LDA predicts that Ruddlesden-Popper Sr5Ti4O13 with 1 Ba for Sr in 2 formula units (stress-free, space group C2, the ideal Ruddlesden-Popper cell's axes a ≤ b) (remark: the same calculation in PBEsol on the r2SCAN+rVV10 structure missed its lab check) has an ε$_{∞}$ along a of 5.92, an ε$_{∞}$ along b of 5.92 and a clamped-ion dielectric constant in the c direction of 5.72.
LDA predicts that SrTiO$_{3}$ (perovskite, 8 f.u. cell, 6 Ba in place of Sr, 6 Zr in place of Ti) (one quasi-random cell, stress-free, space group Cm, pseudocubic axes a ≤ b ≤ c) (remark: the same calculation in PBEsol on the r2SCAN+rVV10 structure missed its lab check) has an ε$_{∞}$ along a of 5.17, an ε$_{∞}$ along b of 5.17 and a clamped-ion dielectric constant in the c direction of 5.00.
LDA predicts that perovskite SrZrO$_{3}$ with 1 Mg and 2 Ta both substituting for Zr per 8 formula units (lowest arrangement found, stress-free, space group P-1, pseudocubic axes a ≤ b ≤ c) (remark: the same calculation in PBEsol on the r2SCAN+rVV10 structure missed its lab check) has an ε$_{∞}$ along a of 4.63, an ε$_{∞}$ along b of 4.61 and a clamped-ion dielectric constant in the c direction of 4.64.
PBEsol gives anatase TiO2 with 1 Y for Ti and 1 V for Ti in 16 formula units (lowest arrangement found, stress-free, space group P1, the ideal anatase cell's axes a ≤ b) (remark: the same calculation in PBEsol on the r2SCAN+rVV10 structure missed its lab check) an ε$_{∞}$ along a of 6.42, an ε$_{∞}$ along b of 6.53 and a clamped-ion dielectric constant in the c direction of 6.06.
PBEsol on r²SCAN+rVV10 geometries predicts that perovskite CaTiO3 with 1 Bi for Ca and 1 Sc for Ti in 8 formula units (one quasi-random cell, stress-free, space group P1, pseudocubic axes a ≤ b ≤ c) (remark: this method missed its lab check) has an ε$_{∞}$ along a of 6.08, an ε$_{∞}$ along b of 6.06 and a clamped-ion dielectric constant in the c direction of 6.09.
LDA predicts that anatase-type TiO$_{2}$ with Ti-site co-doping by 3 Ta and 1 Li per 16 formula units (lowest arrangement found, stress-free, space group Pmm2, the ideal anatase cell's axes a ≤ b) (remark: the same calculation in PBEsol on the r2SCAN+rVV10 structure missed its lab check) has an ε$_{∞}$ along a of 6.39, an ε$_{∞}$ along b of 6.31 and a clamped-ion dielectric constant in the c direction of 5.77.
LDA gives BaZrO$_{3}$ (perovskite, 8 f.u. cell, 1 Al in place of Zr, 1 F in place of O) (lowest arrangement found, stress-free, space group P4, pseudocubic axes a ≤ b ≤ c) (remark: the same calculation in PBEsol on the r2SCAN+rVV10 structure missed its lab check; its symmetry isn't settled) an ε$_{∞}$ along a of 4.77, an ε$_{∞}$ along b of 4.77 and a clamped-ion dielectric constant in the c direction of 4.77.
PBEsol on r²SCAN+rVV10 geometries gives perovskite BaTiO3 with 1 Bi for Ba and 1 Sc for Ti in 8 formula units (one quasi-random cell, stress-free, space group R3m, pseudocubic axes a ≤ b ≤ c) (remark: this method missed its lab check) an ε$_{∞}$ along a of 5.79, an ε$_{∞}$ along b of 5.79 and a clamped-ion dielectric constant in the c direction of 5.79.
LDA gives perovskite SrTiO3 with 4 Ba for Sr in 8 formula units (one quasi-random cell, (110) film at 0% biaxial strain, space group Cc, pseudocubic axes a ≤ b) (remark: the same calculation in PBEsol on the r2SCAN+rVV10 structure missed its lab check; for one orientation of the dopants) an ε$_{∞}$ along a of 6.33, an ε$_{∞}$ along b of 6.33 and a clamped-ion dielectric constant in the c direction of 6.32.
LDA gives rocksalt SrO with 1 Sr replaced by Mg in a supercell of 16 formula units (stress-free, space group R3m, pseudocubic axes a ≤ b ≤ c) (remark: the same calculation in PBEsol on the r2SCAN+rVV10 structure missed its lab check) an ε$_{∞}$ along a of 3.87, an ε$_{∞}$ along b of 3.87 and a clamped-ion dielectric constant in the c direction of 3.87.
LDA predicts that NaCl-type MgO supercell (16 f.u.) with 1 Sc and 1 Li substituting for Mg (lowest arrangement found, stress-free, space group I4/mmm, pseudocubic axes a ≤ b ≤ c) (remark: the same calculation in PBEsol on the r2SCAN+rVV10 structure missed its lab check) has an ε$_{∞}$ along a of 3.25, an ε$_{∞}$ along b of 3.25 and a clamped-ion dielectric constant in the c direction of 3.26.
PBEsol on r²SCAN+rVV10 geometries gives BaTiO$_{3}$ (perovskite, 8 f.u. cell, 1 Sr in place of Ba, 1 Hf in place of Ti) (one quasi-random cell, stress-free, space group R3m, pseudocubic axes a ≤ b ≤ c) (remark: this method missed its lab check) an ε$_{∞}$ along a of 5.71, an ε$_{∞}$ along b of 5.71 and a clamped-ion dielectric constant in the c direction of 5.71.
PBEsol predicts that defective BaTiO$_{3}$ in the perovskite structure with 1 Ba vacancy and 1 Ti-site W per 8 f.u. (lowest arrangement found, stress-free, space group R3m, pseudocubic axes a ≤ b ≤ c) (remark: the same calculation in PBEsol on the r2SCAN+rVV10 structure missed its lab check) has an ε$_{∞}$ along a of 6.03, an ε$_{∞}$ along b of 6.03 and a clamped-ion dielectric constant in the c direction of 6.03.
PBEsol on r²SCAN+rVV10 geometries gives perovskite BaTiO3 with 2 Na for Ba and 1 O vacancy in 8 formula units (lowest arrangement found, stress-free, space group Pm, pseudocubic axes a ≤ b ≤ c) (remark: this method missed its lab check) an ε$_{∞}$ along a of 6.08, an ε$_{∞}$ along b of 5.56 and a clamped-ion dielectric constant in the c direction of 5.42.
LDA gives anatase TiO2 with 1 Bi for Ti and 1 Ta for Ti in 16 formula units (lowest arrangement found, stress-free, space group P1, the ideal anatase cell's axes a ≤ b) (remark: the same calculation in PBEsol on the r2SCAN+rVV10 structure missed its lab check) an ε$_{∞}$ along a of 6.68, an ε$_{∞}$ along b of 6.82 and a clamped-ion dielectric constant in the c direction of 6.13.
LDA gives (Y + Cl)-doped rutile TiO$_{2}$ (16-f.u. cell, 1 Ti replaced with Y, 1 O replaced with Cl) (lowest arrangement found, stress-free, space group Cm, the ideal rutile cell's axes a ≤ b) (remark: the same calculation in PBEsol on the r2SCAN+rVV10 structure missed its lab check; the rutile cell can't hold a distortion that may lower it; its symmetry isn't settled) an ε$_{∞}$ along a of 6.66, an ε$_{∞}$ along b of 6.66 and a clamped-ion dielectric constant in the c direction of 7.93.
PBEsol gives a (111) superlattice of perovskite BaTiO3 and CaTiO3 (1 and 1 cation planes in turn, stress-free, space group R3, pseudocubic axes a ≤ b ≤ c) (remark: the same calculation in PBEsol on the r2SCAN+rVV10 structure missed its lab check) an ε$_{∞}$ along a of 5.87, an ε$_{∞}$ along b of 5.87 and a clamped-ion dielectric constant in the c direction of 5.87.
PBEsol on r²SCAN+rVV10 geometries predicts that perovskite KNbO3 ((110) film at +2% biaxial strain, space group Cm, pseudocubic axes a ≤ b) (remark: this method missed its lab check; functionals give different space groups; one mode may be slightly unstable) has an ε$_{∞}$ along a of 5.39, an ε$_{∞}$ along b of 5.39 and a clamped-ion dielectric constant in the c direction of 4.99.
PBEsol on r²SCAN+rVV10 geometries gives 1 Ge_Mg + 1 V_Mg in 16-formula-unit rock-salt MgO (lowest arrangement found, stress-free, space group I4/mmm, pseudocubic axes a ≤ b ≤ c) (remark: this method missed its lab check) an ε$_{∞}$ along a of 3.22, an ε$_{∞}$ along b of 3.22 and a clamped-ion dielectric constant in the c direction of 3.19.
PBEsol on r²SCAN+rVV10 geometries predicts that SrZrO$_{3}$ (perovskite, 8 f.u. cell, 1 Nb in place of Zr, 1 N in place of O) (lowest arrangement found, stress-free, space group P1, pseudocubic axes a ≤ b ≤ c) (remark: this method missed its lab check) has an ε$_{∞}$ along a of 4.81, an ε$_{∞}$ along b of 4.83 and a clamped-ion dielectric constant in the c direction of 4.98.
LDA gives Ca-doped Sr$_{5}$Ti$_{4}$O$_{13}$ (Ruddlesden-Popper phase, 2 Sr replaced per 2 formula units) (lowest arrangement found, stress-free, space group Cc, the ideal Ruddlesden-Popper cell's axes a ≤ b) (remark: the same calculation in PBEsol on the r2SCAN+rVV10 structure missed its lab check) an ε$_{∞}$ along a of 5.85, an ε$_{∞}$ along b of 5.85 and a clamped-ion dielectric constant in the c direction of 5.67.
PBEsol on r²SCAN+rVV10 geometries predicts that a B1-SrO/B1-BaO (111) superlattice (2 and 2 cation planes in turn, stress-free, space group R-3m, pseudocubic axes a ≤ b ≤ c) (remark: this method missed its lab check) has an ε$_{∞}$ along a of 4.12, an ε$_{∞}$ along b of 4.12 and a clamped-ion dielectric constant in the c direction of 4.12.
LDA predicts that perovskite BaTiO3 with 1 Na for Ba and 1 F for O in 8 formula units (lowest arrangement found, stress-free, space group Cm, pseudocubic axes a ≤ b ≤ c) (remark: the same calculation in PBEsol on the r2SCAN+rVV10 structure missed its lab check; functionals give different space groups) has an ε$_{∞}$ along a of 6.25, an ε$_{∞}$ along b of 6.25 and a clamped-ion dielectric constant in the c direction of 5.66.
PBEsol gives perovskite SrZrO3 with 1 Ce for Zr in 8 formula units (stress-free, space group P-1, pseudocubic axes a ≤ b ≤ c) (remark: the same calculation in PBEsol on the r2SCAN+rVV10 structure missed its lab check) an ε$_{∞}$ along a of 4.73, an ε$_{∞}$ along b of 4.77 and a clamped-ion dielectric constant in the c direction of 4.77.